When orthorhombic lutetium niobate (No. 36) is calculated with r²SCAN, the mass per unit volume is 7.063 g/cm3, the average nearest-neighbor distance ⟨dNN⟩ is 1.980 Å, the lattice constant a is 3.788 Å, the lattice constant b is 15.38 Å, the length of lattice vector c is 5.359 Å and the mean distance d_avg of the 9 nearest atoms from the Lu site is 2.563 Å.

When Cd5SeTe4 (I-4) is calculated with r²SCAN, the mass per unit volume is 5.645 g/cm3, the average nearest-neighbor distance ⟨dNN⟩ is 2.753 Å, the lattice constant a is 10.23 Å, the length of lattice vector c is 6.471 Å and the mean distance d_avg of the 4 nearest atoms from the Cd site is 2.804 Å.

When Lu3Pd6Ag2Au (C2/m) is calculated with r²SCAN, the mass per unit volume is 12.68 g/cm3, the average nearest-neighbor distance ⟨dNN⟩ is 2.854 Å, the lattice constant a is 9.824 Å, the lattice constant b is 5.925 Å, the length of lattice vector c is 7.106 Å and the cell angle beta (conventional cell) is 93.60 degrees.

When orthorhombic CaMgAgAuZn (No. 20) is calculated with r²SCAN, the mass per unit volume is 6.826 g/cm3, the average nearest-neighbor distance ⟨dNN⟩ is 2.794 Å, the lattice constant a is 5.845 Å, the lattice constant b is 12.43 Å, the length of lattice vector c is 5.823 Å and the Au–neighbour distance averaged over the 5 closest atoms is 2.698 Å.

When Sr3AsSb (Pmmn) is calculated with HSE06, the mass per unit volume is 4.278 g/cm3, the average nearest-neighbor distance ⟨dNN⟩ is 3.173 Å, the lattice constant a is 4.766 Å, the lattice constant b is 7.674 Å, the length of lattice vector c is 9.755 Å and the mean distance d_avg of the 8 nearest atoms from the Sb site is 3.535 Å.

When tetragonal Mg4SnSiO8 (No. 82) is calculated with r²SCAN, the mass per unit volume is 3.543 g/cm3, the average nearest-neighbor distance ⟨dNN⟩ is 1.833 Å, the lattice constant a is 7.162 Å, the length of lattice vector c is 6.798 Å and the mean distance d_avg of the 4 nearest atoms from the Mg site is 1.973 Å.

We ran PBEsol on VFeCoSi (F-43m) and found that its mass per unit volume is 7.384 g/cm3, its average nearest-neighbor distance ⟨dNN⟩ is 2.419 Å, its lattice constant a is 5.586 Å and its mean distance d_avg of the 8 nearest atoms from the Si site is 2.419 Å.

We ran r²SCAN on orthorhombic intermetallic LaPd4Au (No. 65) and found that its mass per unit volume is 11.14 g/cm3, its average nearest-neighbor distance ⟨dNN⟩ is 2.762 Å, its lattice constant a is 5.359 Å, its lattice constant b is 9.378 Å, its length of lattice vector c is 4.519 Å and its mean distance d_avg of the 8 nearest atoms from the Au site is 2.742 Å.

We ran r²SCAN on hexagonal intermetallic YRuGa (No. 189) and found that its mass per unit volume is 7.784 g/cm3, its average nearest-neighbor distance ⟨dNN⟩ is 2.706 Å, its lattice constant a is 7.340 Å, its length of lattice vector c is 3.562 Å and its mean distance d_avg of the 13 nearest atoms from the Y site is 3.088 Å.

When CdB2O4 (Cccm) is calculated with r²SCAN, the mass per unit volume is 5.009 g/cm3, the average nearest-neighbor distance ⟨dNN⟩ is 1.605 Å, the lattice constant a is 4.035 Å, the lattice constant b is 8.060 Å, the length of lattice vector c is 8.074 Å and the mean distance d_avg of the 8 nearest atoms from the Cd site is 2.433 Å.

We ran r²SCAN on orthorhombic YLuInF7 (yttrium lutetium indium fluoride) (No. 38) and found that its mass per unit volume is 5.073 g/cm3, its average nearest-neighbor distance ⟨dNN⟩ is 2.261 Å, its lattice constant a is 4.306 Å, its lattice constant b is 6.942 Å, its length of lattice vector c is 11.21 Å and its mean distance d_avg of the 7 nearest atoms from the Y site is 2.217 Å.

We ran r²SCAN on orthorhombic intermetallic V5Pb (No. 65) and found that its mass per unit volume is 8.614 g/cm3, its average nearest-neighbor distance ⟨dNN⟩ is 2.548 Å, its lattice constant a is 4.405 Å, its lattice constant b is 12.52 Å, its length of lattice vector c is 3.230 Å and its mean distance d_avg of the 14 nearest atoms from the Pb site is 2.908 Å.